DFT results

Cu2AlS3 [Cc], Pb substituting for Al, 1 in 6 / SCAN+rVV10 / density of states within about 0.4 eV of the Fermi energy 0.475 states/eV per atom
trigonal Sc$_3$Ir$_2$Ga$_3$ [P31m], Hf dopant on a Sc site, 1 in every 9 substituted / r²SCAN+SOC / density of states within about 0.4 eV of the Fermi energy 0.549 states/eV per atom
tetragonal NiAg$_6$Zn [P4/mmm] / DFT-PBEsol / density of states within about 0.4 eV of the Fermi energy 0.403 states/eV per atom
Mg3Y3PtCu2 [P-62m] / DFT (LDA) / density of states within about 0.4 eV of the Fermi energy 0.918 states/eV per atom
monoclinic Y$_2$GaSnGe [P2$_1$/m], Cd dopant on a Ga site, 1 in every 6 substituted / DFT-PBEsol / density of states within about 0.4 eV of the Fermi energy 0.567 states/eV per atom
V11Mo [Immm] / hybrid DFT (HSE06) / density of states within about 0.4 eV of the Fermi energy 1.184 states/eV per atom
trigonal EuMg$_2$Sb$_2$ [P-3m1], Yb dopant on a Eu site, 1 in every 6 substituted / DFT (r2SCAN) / density of states within about 0.4 eV of the Fermi energy 1.322 states/eV per atom / spin polarization near E$_F$ 62.00 % / M$_{tot}$ per cell 35 μ_B / maximum atom-resolved spin moment 6.930 μ_B
cubic ScCoNiGa [F-43m], neutral Sc on the Ga site, 32 atoms/cell / DFT (r2SCAN) / density of states within about 0.4 eV of the Fermi energy 0.334 states/eV per atom / spin polarization near E$_F$ 53.11 % / M$_{tot}$ per cell 8.067 μ_B / maximum atom-resolved spin moment 1.220 μ_B
hexagonal SrCuSb [P6$_3$/mmc] / BEEF-vdW / density of states within about 0.4 eV of the Fermi energy 0.195 states/eV per atom
tetragonal Zr$_4$AgZn [P4/mmm] / hybrid DFT (HSE06) / density of states within about 0.4 eV of the Fermi energy 0.553 states/eV per atom
C15 NbCr$_2$, Hf dopant on a Nb site, 1 in every 8 substituted / MS2 / density of states within about 0.4 eV of the Fermi energy 0.958 states/eV per atom
1T-niobium disulphide [P-3m1], N dopant on a S site, 1 in every 18 substituted / GFN1-xTB (tight binding) (remark: doubtful: it relaxed to a cell whose proportions differ from the given one's by over 8%) / density of states within about 0.4 eV of the Fermi energy 0.846 states/eV per atom
tetragonal IrAl$_5$ [I4/mcm], neutral interstitial H atom, 24 atoms/cell / DFT-PBEsol / density of states within about 0.4 eV of the Fermi energy 0.292 states/eV per atom
rhombohedral Sc$_5$Hf$_3$N$_8$ [R-3m], F dopant on a N site (next to 2 Hf and 4 Sc), 1 in every 16 substituted / DFT (r2SCAN) / density of states within about 0.4 eV of the Fermi energy 0.236 states/eV per atom
tetragonal RuRh$_2$Al$_3$ [P4/mmm], Pb dopant on an Al site (8-fold site), 1 in every 12 substituted / HSEsol / density of states within about 0.4 eV of the Fermi energy 0.153 states/eV per atom
Al4Zr2C5 [C2/m] / TASK / density of states within about 0.4 eV of the Fermi energy 0.142 states/eV per atom
monoclinic Fe$_3$ZnSb$_8$ [P2/m], Sn dopant on a Sb site (site 2 of 4), 1 in every 16 substituted / DFT-PBEsol / density of states within about 0.4 eV of the Fermi energy 0.579 states/eV per atom / spin polarization near E$_F$ -8.69 % / M$_{tot}$ per cell 3.55 μ_B / maximum atom-resolved spin moment 0.793 μ_B
monoclinic Zr$_3$Ti$_2$O$_5$ [C2/m] / DFT (r2SCAN) (remark: doubtful: the average over energy may be far from the value at the Fermi level itself, and can even change the other way) / density of states within about 0.4 eV of the Fermi energy 0.387 states/eV per atom
rhombohedral HfTiN$_2$ [R-3m] / hybrid DFT (HSE06) / density of states within about 0.4 eV of the Fermi energy 0.334 states/eV per atom
trigonal Ni$_7$Au$_2$ [P-31m], neutral Ni vacancy (next to 6 Au and 6 Ni), 27 atoms/cell / hybrid DFT (HSE06) / density of states within about 0.4 eV of the Fermi energy 0.305 states/eV per atom / spin polarization near E$_F$ -38.44 % / M$_{tot}$ per cell 17.34 μ_B / maximum atom-resolved spin moment 1.020 μ_B
trigonal NiCo$_2$Pd [P3m1] / TM / density of states within about 0.4 eV of the Fermi energy 0.960 states/eV per atom / spin polarization near E$_F$ -63.12 % / maximum atom-resolved spin moment 1.808 μ_B
Sr3Ag2Fe2O5S2 [I4/mmm] / WC (remark: not the ground state) / density of states within about 0.4 eV of the Fermi energy 0.271 states/eV per atom / spin polarization near E$_F$ -24.06 % / maximum atom-resolved spin moment 3.442 μ_B
trigonal Ga$_3$Al$_3$N$_4$P$_2$ [P3m1] / DFT-PBEsol / density of states within about 0.4 eV of the Fermi energy 0.073 states/eV per atom
tetragonal RhNi$_3$Al$_4$ [P4/mmm], Mn dopant on a Ni site (site 1 of 2), 1 in every 12 substituted / hybrid DFT (HSE06) / density of states within about 0.4 eV of the Fermi energy 0.337 states/eV per atom
purple plague (AuAl$_2$) [Fm-3m], Mo dopant on an Au site, Mo doping level: 12.5% / rMS-RPBEl / density of states within about 0.4 eV of the Fermi energy 0.348 states/eV per atom
tetragonal Ca$_2$MgZnBi$_4$ [I-4m2], neutral Zn on the Bi site (4-fold site), 32 atoms/cell / DFT-PBEsol (remark: doubtful) / density of states within about 0.4 eV of the Fermi energy 0.296 states/eV per atom
tetragonal Ca$_2$Ru$_4$B$_2$SnSi$_3$ [I4mm] / DFT (LDA) / density of states within about 0.4 eV of the Fermi energy 0.327 states/eV per atom / mixing energy relative to CaRu$_2$BSi$_2$ and CaRu$_2$BSn$_2$ in the P4/mmm structure 8.116 meV/atom
hexagonal YAuSi [P6$_3$mc], neutral Y vacancy, 24 atoms/cell / MS0 / density of states within about 0.4 eV of the Fermi energy 0.386 states/eV per atom
SrVO2H [P4/mmm], Ni substituting for V, 1 in 8 / DFT-PBEsol (remark: doubtful) / density of states within about 0.4 eV of the Fermi energy 0.431 states/eV per atom / spin polarization near E$_F$ 23.19 % / M$_{tot}$ per cell 7.977 μ_B / maximum atom-resolved spin moment 1.142 μ_B
orthorhombic TiMoNi$_2$Al$_4$ [Pmm2], neutral Ni vacancy (next to 6 Al, 4 Ni and 2 Ti), 32 atoms/cell / AM05 / density of states within about 0.4 eV of the Fermi energy 0.672 states/eV per atom
orthorhombic ZrZnInAl [Pmmm], Mg dopant on an In site, 1 in every 8 substituted / DFT-PBEsol / density of states within about 0.4 eV of the Fermi energy 0.281 states/eV per atom
tetragonal Zr$_6$Sn$_2$O [P4/mnc], neutral Sn on the Zr site (14-fold site), 36 atoms/cell / DFT-PBEsol / density of states within about 0.4 eV of the Fermi energy 0.742 states/eV per atom